Calculated properties

[DFT (r2SCAN)] La3 Pt4 Sc7 (C2/m, No. 12): worst-axis ρ0λ = 30.7 ×10⁻¹⁶ Ω m²
[DFT (r2SCAN)] Bi1 Ca2 O6 Y1 (R-3, No. 148): theoretical direct gap Eg,dir with spin-orbit coupling included = 3.24 eV
[DFT (r2SCAN)] In1 Mg1 Zr4 (Cmmm, No. 65): imaginary part of the dielectric constant due to interband transitions at 3 eV = 14, imaginary part of the dielectric constant due to interband transitions at 5 eV = 8.4
[DFT (r2SCAN)] Cu1 In4 Pd15 (P4/mmm, No. 123): mean Pd Bader volume = 16.2 Å3, mean Cu Bader volume = 11.4 Å3, mean In Bader volume = 14.5 Å3